Calculated properties

- diffusion of the O interstitial or interstitialcy in bulk rock-salt TiN: RPBE (remark: not checked against measurements) E$_{m}$ 0.88 eV
- cubic Al [Fm$\bar{3}$m], nickel diffusing by the vacancy mechanism, on the Al sublattice, in a pair with one Al vacancy: optB86b-vdW on r²SCAN geometries (remark: not checked against measurements) migration barrier in all three dimensions 0.80 eV, energy of the highest solute–vacancy exchange transition state above the lowest-energy solute–vacancy pair 0.80 eV, solute–vacancy binding energy (positive = attractive) -0.06 eV
- hexagonal Re [P6$_{3}$/mmc], platinum diffusing by the vacancy mechanism, on the Re sublattice, in a pair with one Re vacancy: r2SCAN (remark: not checked against measurements) migration barrier in all three dimensions 2.26 eV, energy of the highest solute–vacancy exchange transition state above the lowest-energy solute–vacancy pair 2.26 eV, solute–vacancy binding energy (positive = attractive) 0.10 eV
- IrAl [Pm-3m], K migration by the vacancy mechanism, on Ir's site, paired with a vacancy of Ir: r2SCAN (remark: not checked against measurements; the ideal crystal is unstable in this method; an upper bound; activation energies built on it missed their lab check) migration barrier in all three dimensions 4.74 eV, energy of the highest solute–vacancy exchange transition state above the lowest-energy solute–vacancy pair 0.85 eV
- Mo3Si [Pm-3n], Sn migration by the interstitial mechanism: PBEsol on r²SCAN geometries (remark: not checked against measurements) migration barrier in all three dimensions 3.24 eV, highest saddle-point energy along the Sn diffusion path relative to bulk Sn 10.72 eV, true interstitial energy above the ground-state configuration on a host lattice site 1.98 eV, activation energy for migration as a true interstitial, with no stop on a host atom's site 1.27 eV
- RhSi [Pnma], Sn migration by the vacancy mechanism, on Si's site, paired with a vacancy of Si, axes b < a < c: r2SCAN (remark: not checked against measurements; activation energies built on it missed their lab check) migration barrier E$_{m}$ (∥ [010]) 1.42 eV, upper limit on the migration energy for diffusion in all three dimensions 2.63 eV, energy of the highest solute–vacancy exchange transition state above the lowest-energy solute–vacancy pair 1.40 eV
- Ta2AlC [P63/mmc], Ni migration by the vacancy mechanism, on Al's site, paired with a vacancy of Al: r2SCAN (remark: not checked against measurements; a lower path may be missing; activation energies built on it missed their lab check) E$_{m}$ in the (001) plane 0.64 eV, energy of the highest solute–vacancy exchange transition state above the lowest-energy solute–vacancy pair 0.63 eV
- ZrSi2 [Cmcm], Na migration by the interstitial mechanism, axes c < a < b: r2SCAN (remark: not checked against measurements) migration barrier E$_{m}$ (∥ [001]) 1.10 eV, E$_{m}$ in the (010) plane 1.12 eV, upper limit on the migration energy for diffusion in all three dimensions 3.49 eV, highest saddle-point energy along the Na diffusion path relative to bulk Na 5.37 eV
- MoN [Pnma], V migration by the interstitial mechanism, axes b < c < a: RPBE on r²SCAN geometries (remark: not checked against measurements; the perfect host can distort, which makes this less sure) migration barrier E$_{m}$ (∥ [010]) 2.72 eV, E$_{m}$ in the (001) plane 2.93 eV, migration barrier in all three dimensions 2.98 eV, highest saddle-point energy along the V diffusion path relative to bulk V 7.32 eV
- cubic Ta [Im$\bar{3}$m], V$_{Ta}$-mediated Ag$_{Ta}$ diffusion, path: the lowest for long-range travel: RPBE migration energy 0.91 eV
- hexagonal Hf [P6$_{3}$/mmc], iridium diffusing by the vacancy mechanism, on the Hf sublattice, in a pair with one Hf vacancy: PBEsol on r²SCAN geometries (remark: not checked against measurements) E$_{m}$ in the (001) plane 0.98 eV, upper limit on the migration energy for diffusion in all three dimensions 1.06 eV, energy of the highest solute–vacancy exchange transition state above the lowest-energy solute–vacancy pair 0.98 eV, solute–vacancy binding energy (positive = attractive) 0.18 eV
- rock-salt TaC [Fm$\bar{3}$m], V$_{Ta}$-mediated Ni$_{Ta}$ diffusion, path: the lowest for long-range travel: RPBE (remark: not checked against measurements) migration energy 3.60 eV
- diffusion of the pair of substitutional Ta and a vacancy on Si sites along the (112)[1-10] symmetric tilt grain boundary in C11b WSi2: PBEsol (remark: not checked against measurements) [11$\bar{1}$] migration barrier 5.07 eV
- diffusion of the pair of substitutional Sb and a vacancy on Si sites along the Σ11 (113)[1-10] symmetric tilt grain boundary in fluorite CoSi2: RPBE (remark: not checked against measurements; a lower path may exist) [1$\bar{1}$0] migration barrier 2.34 eV, [33$\bar{2}$] migration barrier 2.48 eV, migration barrier along the easiest direction, referenced to bulk 0.80 eV, migration barrier in the easiest direction minus the bulk's, plus the segregation energy -1.39 eV
- c-BAs, titanium hopping between interstitial positions, path: the lowest for long-range travel, charge +1: PBEsol (remark: a change of spin could lower the barrier; not checked against measurements) migration energy 3.40 eV, pressure derivative of the migration barrier, dE_m/dP 6.3 Å3, dE_m/dε for in-plane biaxial strain, (001) plane (ε > 0 in tension, min. over orientations) -88 meV/%, biaxial strain sensitivity of the activation energy for migration, (001) plane, tension positive, signed maximum over orientations -70 meV/%, (∂E$_{m}$/∂ε)_min over orientations, uniaxial stress along [110], tension positive -118 meV/%, largest (most positive) strain coefficient of the migration energy among orientations, under uniaxial tension along [110] 49 meV/%
- hexagonal NbSi$_{2}$ [P6$_{2}$22], nickel hopping between interstitial positions: PBEsol on r²SCAN geometries (remark: not checked against measurements) migration barrier E$_{m}$ (∥ [100]) 2.16 eV, migration barrier in all three dimensions 2.47 eV, highest saddle-point energy along the Ni diffusion path relative to bulk Ni 3.08 eV
- hexagonal TaN [P$\bar{6}$2m], tungsten diffusing by the vacancy mechanism, on the Ta sublattice, in a pair with one Ta vacancy: RPBE on r²SCAN geometries (remark: not checked against measurements; a lower path may be missing; activation energies built on it missed their lab check) E$_{m}$ in the (001) plane 4.21 eV, upper limit on the migration energy for diffusion in all three dimensions 5.41 eV, energy of the highest solute–vacancy exchange transition state above the lowest-energy solute–vacancy pair 4.16 eV
- bcc Nb, helium hopping between interstitial positions, path: the lowest for long-range travel: PBEsol (remark: an unconfirmed saddle) migration energy 0.10 eV
- hexagonal ZrB$_{2}$ [P6/mmm], zinc diffusing by the vacancy mechanism, on the Zr sublattice, in a pair with one Zr vacancy: r2SCAN (remark: not checked against measurements; activation energies built on it missed their lab check) E$_{m}$ in the (001) plane 4.42 eV, upper limit on the migration energy for diffusion in all three dimensions 8.23 eV, energy of the highest solute–vacancy exchange transition state above the lowest-energy solute–vacancy pair 0.02 eV
- Ti2AlC [P63/mmc], Be migration by the interstitial mechanism: PBEsol on r²SCAN geometries (remark: not checked against measurements) E$_{m}$ in the (001) plane 0.78 eV, upper limit on the migration energy for diffusion in all three dimensions 4.04 eV, highest saddle-point energy along the Be diffusion path relative to bulk Be 1.15 eV
- hexagonal NbB$_{2}$ [P6/mmm], beryllium hopping between interstitial positions: optB86b-vdW on r²SCAN geometries (remark: not checked against measurements) E$_{m}$ in the (001) plane 1.50 eV, migration barrier in all three dimensions 1.61 eV, highest saddle-point energy along the Be diffusion path relative to bulk Be 6.43 eV, true interstitial energy above the ground-state configuration on a host lattice site 0.78 eV, activation energy for migration as a true interstitial, with no stop on a host atom's site 0.72 eV
- hcp Ti, V$_{Ti}$-mediated Ni$_{Ti}$ diffusion, path: the lowest for long-range travel within one plane: r2SCAN migration energy 0.91 eV
- cubic PtAl$_{2}$ [Fm$\bar{3}$m], lanthanum diffusing by the vacancy mechanism, on the Al sublattice, in a pair with one Al vacancy: r2SCAN (remark: not checked against measurements; activation energies built on it missed their lab check) migration barrier in all three dimensions 1.47 eV
- diffusion of the pair of substitutional S and a vacancy on Ti sites along the (011) twin boundary in C54 TiSi2, with a the shortest axis and c the longest: RPBE (remark: not checked against measurements; a path might leave an antisite behind) [100] migration barrier 3.39 eV, [01$\bar{1}$] migration barrier 2.64 eV
- cubic W [Im$\bar{3}$m], vacancy-mediated vanadium diffusion on the tungsten sublattice, path: the lowest for long-range travel: r2SCAN migration energy 1.98 eV
- Ta2C [P-3m1], Os migration by the interstitial mechanism: optB86b-vdW on r²SCAN geometries (remark: not checked against measurements; a lower, disordered structure isn't counted) E$_{m}$ in the (001) plane 2.52 eV, migration barrier in all three dimensions 2.87 eV, highest saddle-point energy along the Os diffusion path relative to bulk Os 9.47 eV
- hexagonal Pd$_{2}$Si [P$\bar{6}$2m], niobium diffusing by the vacancy mechanism, on the Pd sublattice, in a pair with one Pd vacancy: r2SCAN (remark: not checked against measurements; activation energies built on it missed their lab check) E$_{m}$ in the (001) plane 1.81 eV, energy of the highest solute–vacancy exchange transition state above the lowest-energy solute–vacancy pair 1.81 eV
- MoSi2 [I4/mmm], Ga migration by the interstitial mechanism: RPBE on r²SCAN geometries (remark: not checked against measurements) E$_{m}$ in the (001) plane 0.49 eV, migration barrier in all three dimensions 2.69 eV
- Ni3Si [Pm-3m], Zn migration by the interstitial mechanism: RPBE on r²SCAN geometries (remark: not checked against measurements) E$_{m}$ in the (001) plane 0.67 eV, migration barrier in all three dimensions 1.15 eV, highest saddle-point energy along the Zn diffusion path relative to bulk Zn 4.09 eV, true interstitial energy above the ground-state configuration on a host lattice site 0.57 eV, activation energy for migration as a true interstitial, with no stop on a host atom's site 0.94 eV
- Mo2C [Pbcn], K migration by the vacancy mechanism, on Mo's site, paired with a vacancy of Mo, axes a < c < b: r2SCAN (remark: not checked against measurements; activation energies built on it missed their lab check) migration barrier E$_{m}$ (∥ [20$\bar{1}$]) 4.60 eV, upper limit on the migration energy for diffusion in all three dimensions 4.68 eV, energy of the highest solute–vacancy exchange transition state above the lowest-energy solute–vacancy pair 3.71 eV
- hexagonal NbN [P$\bar{6}$m2], germanium hopping between interstitial positions: RPBE on r²SCAN geometries (remark: not checked against measurements) E$_{m}$ in the (001) plane 2.43 eV, upper limit on the migration energy for diffusion in all three dimensions 3.65 eV, highest saddle-point energy along the Ge diffusion path relative to bulk Ge 11.54 eV, true interstitial energy above the ground-state configuration on a host lattice site 1.76 eV, activation energy for migration as a true interstitial, with no stop on a host atom's site 1.70 eV
- diffusion of the pair of substitutional Sb and a vacancy on Si sites along the (011) twin boundary in MnP-type NiSi: PBEsol (remark: not checked against measurements) [100] migration barrier 1.65 eV, [01$\bar{1}$] migration barrier 1.65 eV, migration barrier along the easiest direction, referenced to bulk 0.08 eV, migration barrier in the easiest direction minus the bulk's, plus the segregation energy -0.18 eV